[HSE06+BSE] SnMgP2O8 [C2/m, no. 12], biaxial ε_∥ = -0.5%, (100) plane: electron–hole binding energy of the lowest direct excitonic state = 0.680 eV, refractive index at 589 nm including excitonic effects = 1.770
[HSE06+BSE] TiGeO4 [C2221]: electron–hole binding energy of the lowest direct excitonic state = 2.196 eV, optical gap (lowest bright exciton) = 4.175 eV, refractive index at 589 nm including excitonic effects = 1.773